the (100) Sc$_{2}$Zn surface in Pnma, orthorhombic (film thickness 9.2 Å) was studied in PBEsol, where its work function equals 2.97 eV.
Within PBEsol, the (010) PtAuAg$_{2}$ surface in C2/m, monoclinic (film thickness 5.6 Å) is found to have a work function of 4.71 eV.
Ga replacing In (Ga$_{In}$) in PdNi$_{4}$In in F$\bar{4}$3m, cubic (on 1 of 4 sublattice sites) was studied in HSE06, where its electronic density of states near the Fermi level (within about 0.4 eV) equals 0.582 states/eV per atom.
A neutral vanadium vacancy (Vac$_{V}$) (next to 2 Rh and 6 V) in V$_{7}$Rh in Im$\bar{3}$m, cubic (32 atoms per supercell) was studied in TASK, where its electronic density of states near the Fermi level (within about 0.4 eV) equals 1.119 states/eV per atom.
Within PBEsol, NiSeS in P2$_{1}$3, cubic is found to have a calculated band gap of 0.00 eV.
A neutral Cs vacancy (V$_{Cs}$) in CsKNa$_{2}$Te$_{2}$ in P4mm, tetragonal (24 atoms per supercell) was studied in HSE06 (remark: doubtful), where its total spin magnetic moment of the cell equals 1 Bohr magnetons.
Hf$_{3}$Nb$_{3}$Pd$_{4}$Al$_{6}$ in Amm2, orthorhombic was studied in r2SCAN, where its density ρ equals 8.321 g/cc, its average nearest-neighbor distance ⟨d$_{NN}$⟩ equals 2.759 Å, its lattice parameter a equals 6.044 Å, its unit-cell edge length b equals 12.63 Å, its unit-cell edge length c equals 7.326 Å and its mean Hf–neighbor distance (12 nearest neighbors) equals 2.907 Å.
Within vdW-DF-C09, MgSc$_{3}$Au$_{2}$ in P4/mmm, tetragonal is found to have an electronic density of states near the Fermi level (within about 0.4 eV) of 0.925 states/eV per atom.
Ag in Fm-3m was studied in WC (remark: doubtful), where its electronic density of states near the Fermi level (within about 0.4 eV) equals 0.326 states/eV per atom.
Cr replacing vanadium (Cr$_{V}$) in CaV$_{2}$O$_{4}$ in I4$_{1}$/amd, tetragonal (on 1 of 8 sublattice sites) was studied in r²SCAN+rVV10, where its total spin magnetic moment of the cell equals 1 Bohr magnetons and its maximum atom-resolved spin moment equals 2.551 Bohr magnetons.
the (11$\bar{2}$0) TlCrVI$_{6}$ surface in P312, trigonal (film thickness 3.5 Å) was studied in TASK, where its magnetic moment equals 0.67 μ_B/atom.
Within PBEsol, AlY₄Cl₅ in C2/m is found to have a calculated band gap of 0.00 eV.
Within HSE06, RbKZnSi in Amm2, orthorhombic is found to have a hole conductivity effective mass (directional harmonic mean) of 1.050 m_0.
A neutral H interstitial in Y2GaSi2 in P4/mbm (30-atom cell) was studied in HSE06, where its electronic density of states near the Fermi level (within about 0.4 eV) equals 0.300 states/eV per atom.
RuNa₂F₆ in P3̄1m was studied in PBEsol+DMFT, where its largest long-lived d-shell local moment in the paramagnetic state equals 1.857 Bohr magnetons and its largest instantaneous d-electron local moment equals 2.087 Bohr magnetons.
Within r2SCAN, BaAg$_{3}$In in I4mm, tetragonal is found to have a lattice parameter a of 5.067 Å, a unit-cell edge length c of 10.20 Å, a density ρ of 7.300 g/cc, an average nearest-neighbor distance ⟨d$_{NN}$⟩ of 2.932 Å and a mean Ag–neighbor distance (4 nearest neighbors) of 2.791 Å.
Within HSE06, the (10$\bar{1}$1) SrOs$_{2}$O$_{6}$ surface in P$\bar{3}$1m, trigonal (film thickness 10.2 Å) (remark: doubtful: it includes the strain energy of another functional's geometry) is found to have a surface energy σ of 0.39 J m-2.
The (0001) surface of TiZn6 in R-3m (20.7 Å film) was studied in LDA, where its electronic density of states near the Fermi level (within about 0.2 eV) equals 0.457 states/eV per atom.
Within HSE06, a neutral Ba-on-Na antisite (8-fold site) in Na16Ba6N in Im-3m (46-atom cell) is found to have an electronic density of states near the Fermi level (within about 0.4 eV) of 0.679 states/eV per atom.
Within r2SCAN, a two-dimensional (2D) nanosheet of ZrSnS$_{2}$Te$_{2}$ in Pm, monoclinic (N = 5 layers) is found to have an electronic density of states near the Fermi level (within about 0.2 eV) of 0.248 states/eV per atom.
the (100) TaW$_{4}$ surface in I4/m, tetragonal (film thickness 10.7 Å) was studied in HSE06 (remark: doubtful: it includes the strain energy of another functional's geometry), where its surface energy σ equals 4.04 J m-2.
Within HSE06, the (10$\bar{1}$0) ScHf$_{2}$N$_{3}$ surface in P$\bar{3}$m1, trigonal (film thickness 5.5 Å) is found to have a work function of 4.29 eV.
Cd5HgTe6 in P1 was studied in r2SCAN, where its lattice parameter a equals 6.561 Å, its unit-cell edge length b equals 8.034 Å and its unit-cell edge length c equals 9.275 Å.
the (11$\bar{2}$0) Y$_{2}$SiSe surface in R$\bar{3}$m, rhombohedral (film thickness 10.1 Å) was studied in r²SCAN+rVV10, where its work function equals 3.79 eV.